{"compound": "bond scission of adsorbed CH₃N(C)CH₂ that gives CH₃N(C)CH* and H* on cobalt (0001)", "method": "RPBE//rev-vdW-DF2", "activation energy from the adsorbed reactant [eV]": 0.64}
{"compound": "bond scission of adsorbed RhO₂ that gives RhO* and O* on rhodium (211)", "method": "RPBE//rev-vdW-DF2", "activation energy from the adsorbed reactant [eV]": 0.27}
{"compound": "reaction Ru(CH3)Cp(CO)2* → Ru(CH3)Cp(CO)* + CO* on Ru(0001)", "method": "RPBE//rev-vdW-DF2", "remark": "the saddle has no imaginary mode on a rigid slab; it probably has a faster way to split; the top lies below the separated reactants or products", "activation energy from the adsorbed reactant [eV]": -0.02, "saddle-point energy with respect to the gaseous reactant [eV]": -0.44}
{"compound": "elementary step CH₂C(CH)N* → CH₂C(C)N* + H* on Si-terminated MoSi₂(101̄1) (hexagonal phase)", "method": "r²SCAN+rVV10//rev-vdW-DF2", "remark": "the same calculation in rev-vdW-DF2 missed its lab check; the surface itself rearranges; the barrier may be far too high, as the path may not begin at the reactant's lowest pose", "activation energy from the adsorbed reactant [eV]": 0.85}